crystal, symmetry, system, functional, static dielectric constant, measured
CdSiP2 chalcopyrite, -, "biaxial ε_∥ = -1%, (100) plane", DFT (r2SCAN), 12, -
Mg1 S1, P6_3mc, at a pressure of 10 GPa, DFT-PBEsol, 6, "Mg1 S1 (rock salt, Fm-3m) at ambient pressure: static permittivity = 11"